InGaZnO4 (space group P2/m), Li on Zn's site next to Sn on Ga's site, with its cations ordered, net spin 1 μB at charge +1 and 0 μB at charge 0
functional: HSE06
remark: such values missed their lab check
effective harmonic phonon energy of the q = +1 potential energy curve in the +1/0 configuration coordinate diagram: 27 meV
E_rel (q = 0, from the q = +1 geometry): 1.20 eV
Huang–Rhys factor in charge state 0, starting from the geometry of charge state +1: 33
effective harmonic phonon energy of the q = 0 potential energy curve in the +1/0 configuration coordinate diagram: 32 meV
full width at half maximum of the emission band at 0 K for electron capture at charge +1: 0.52 eV

gaseous Ta(CH3O)(CH3)2Cl2
functional: ωB97X-D3(BJ)
permanent electric dipole moment (μ): 4.80 D

scandium trialuminide (Al3Sc) (space group No. 221), L12-ordered, fully relaxed [210] tensile test
functional: r²SCAN
interatomic distance for the most elongated Al–Al neighbor pair under 12.5% tensile strain: 3.236 angstrom
interatomic distance for the most elongated Al–Al neighbor pair under 15% tensile strain: 3.318 angstrom
interatomic distance for the most elongated Al–Al neighbor pair under 17.5% tensile strain: 3.398 angstrom
interatomic distance for the most elongated Al–Al neighbor pair under 18.8% tensile strain: 3.439 angstrom
interatomic distance for the most elongated Al–Al neighbor pair under 20% tensile strain: 3.485 angstrom

Co (space group P63/mmc), free-standing 0.79 nm thick (0001) film, 4 atomic layers, with 9.6 H atoms/nm² adsorbed in an ordered layer on the top face, 300 K, current along [1-100]
functional: r²SCAN on rescaled PBEsol geometries
remark: not checked against measurements
width-normalized ballistic conductance: 9.18 G₀/nm
Sharvin conductance per unit cross section G_Sh/A: 0.889 ×10¹⁵ S/m²
specific ballistic conductance (G/A) divided by its bulk value: 0.864
ratio of electrical conductivity to that of the bulk for a common constant relaxation time: 0.870
ratio of majority-spin to total ballistic conductance: 53 %

gas-phase ion-pair formation e⁻ + LaCl2(NMe2) → LaCl2⁻ + NMe2⁺ (rearranged) + e⁻
functional: PBE0-D3(BJ)//ωB97X-D3(BJ)
remark: not checked against measurements
reaction threshold energy from thermochemistry at 0 K: 8.37 eV

lone Y ad-atom on Fe(100)
functional: transition-state theory on r²SCAN+rVV10 with RPBE's prefactor
remark: this method missed its lab check on barriers; the prefactor is assumed, and may be tenfold off
exchange rate per path with a surface atom at 25 °C: 0.0093 s⁻¹
exchange rate per path with a surface atom at 100 °C: 7.1 s⁻¹
exchange rate per path with a surface atom at 250 °C: 14000 s⁻¹
exchange rate per path with a surface atom at 400 °C: 910000 s⁻¹

magnesium monoxide (MgO), complex of a vacant Mg site and Ti incorporated on the Mg sublattice, charge +2, spin 1, about C2v symmetry, nucleus: O with 5 Mg at 2.13 to 2.24 Å, with the most spin, mean of 2 alike
functional: r²SCAN on HSE06 geometries
remark: HSE06, which gave the structure, may spread the hole too far; in a test radical the isotropic part was over 25% off the all-electron value
a_iso(¹⁷O): -37.6 MHz
anisotropic part b of the ¹⁷O hyperfine interaction (A∥ = a_iso + 2b): -44.3 MHz

ordered Mg0.75Cd0.25Te (space group No. 215), C incorporated on the Cd sublattice, atomically ordered alloy
functional: HSE06
C–Te nearest-neighbour bond length for charge +2: 2.25 angstrom
displacement of C from the lattice site in charge state +2: 0.04 angstrom
C–Te nearest-neighbour bond length for charge +1: 2.34 angstrom
displacement of C from the lattice site in charge state +1: 0.03 angstrom
C–Te nearest-neighbour bond length for charge -1: 2.15 angstrom
displacement of C from the lattice site in charge state -1: 1.87 angstrom

hydroxylated rutile SnO2(110) with 4.7 terminal and 4.7 bridging OH per nm², surface O atom (bonded to H and Sn, and to Zn of the adsorbate; donating an H bond to O; 0.1 Å above the adsorbate-free surface's top heavy atom) beside the adsorbed product of the step O-ZnEt* + H2O → O-Zn(OH)* + C2H6 (earlier: ZnEt2 binds at O-H and loses Et as C2H6), at a coverage of 0.78/nm²
functional: r²SCAN+rVV10
remark: the product may have lower forms
O-H bond distance: 0.98 angstrom
O-Sn bond distance: 2.06 angstrom
bond length between surface O and adsorbate Zn: 1.96 angstrom
r(H···O) as hydrogen-bond donor: 1.99 angstrom

the aqueous oxidation of the Si-Si bond of Si(SiH3)2F-SiH3 (a cluster model of silicon) by ClO⁻, 3 further explicit waters, etchant at 1 mol/L, multistep oxidation
functional: DLPNO-CCSD(T)/CBS//B3LYP-D4 plus ωB97M-V/SMD solvation
remark: this method missed its lab check
G_rel of the reactant complex (RC) at 25 °C, with the infinitely separated reactants set to zero: 42.4 kJ/mol
ΔG(separated reactants → intermediate adduct) at 25 °C: 9.4 kJ/mol
Gibbs energy of the second transition state relative to the separated reactants (Si-O forms, Si-Si breaks and O-Cl breaks, 25 °C): 36.2 kJ/mol
Gibbs energy ΔG of the post-reactive complex relative to the reactants at infinite separation (25 °C): -485.7 kJ/mol

non-polar orthorhombic HfO2 (space group Pbcn) doped with 6.25 cat.% La and charge-balanced by oxygen vacancies on 1.56% of oxygen sites, in-plane lattice fixed to the polar phase's (111) plane at +1% biaxial strain, most stable orientation of this phase, one Hf30La2O63 special quasirandom structure
functional: r²SCAN+rVV10
cell volume normalized per cation site: 35.80 Å3
mean in-plane stress (tensile positive): 0.9 GPa

alpha-aluminum(III) oxide (space group No. 167), complex of Ga incorporated on the Al sublattice and Cl incorporated on the O sublattice, most stable configuration of each charge state
functional: HSE06
remark: the supercell may bias an open shell's anisotropy; a charge isn't stable at this strain; not checked against measurements
ΔE_f (q = +2, E_F = E_VBM) at a hydrostatic volume change ΔV/V_0 = -1.5%: 408 meV
E_form(ε_biax = -2%) − E_form(ε_biax = 0), (001) plane, q = +2, E_F = E_V: 966 meV

Mn in the Σ19 (331)[1-10] symmetrical tilt grain boundary of fcc Cu, on Cu sites, solute coverage 0.9 atoms/nm²
functional: PBEsol
local magnetic moment on the Mn solute: 3.62 μ_B

clean (100) surface of TiN, one impact of a neutral 25 eV Ar atom, launched straight down at a 0 K slab, toward a spot 0.1 Å from the middle of the widest space between top atoms, on a line 1.40 Å from one top N and 1.58 Å from a second, depths counted down from the highest host atom, negative values lying above it
functional: r²SCAN molecular dynamics
remark: one trajectory, not a mean
ΔE_pot at 204.4 fs: 8.15 eV
ΔE_pot at 246.3 fs: 7.65 eV

partially Br-substituted Ge(110):H (one H per top Ge atom, 0.7 H nm⁻² exchanged for Br), reaction H(surface) + 1/2 Br2(g) → Br(surface) + 1/2 H2(g), in-plane supercell area: 1.36 nm2
functional: rev-vdW-DF2//r²SCAN+rVV10
remark: r2SCAN+rVV10 missed its lab check on metals
avg. reaction energy, zero to current coverage: -1.37 eV

amorphous 10:1:1 indium-gallium-zinc oxide, In atom (bonded to 5 O; 3.96 Å from the defect) at an O vacancy holding one H (charge +1; as H on metal; the missing O was bonded to 3 In and 1 Ga; nearest metals Ga at 1.9 Å, In at 2.3 Å, In at 2.5 Å, In at 2.8 Å and In at 3.5 Å)
functional: HSE06 on r²SCAN geometries
remark: such values missed their lab check, which had only other elements; a learned potential made the glass
¹¹⁵In quadrupolar coupling constant C_Q: 241 MHz